[LAK on r2SCAN geometries] amorphous InGaZnO4 of low density (4.75 g/cm³), O atom (neighbours Ga at 1.85 Å (which has 4 O), Zn at 1.91 Å (3 O), Ga at 1.92 Å (3 O); 3.1 Å from the defect) at an O vacancy (charge +1; the missing O was bonded to 1 Ga and 2 Zn; nearest metals Ga at 1.8 Å, Zn at 2.6 Å, Zn at 2.8 Å, In at 3.0 Å and Ga at 3.7 Å) (remark: a learned potential made the glass; this form is never the stable one in HSE06): local s spin magnetization inside the PAW sphere = 0.011 electrons, p spin population ρp inside the atom's PAW sphere = 0.070 electrons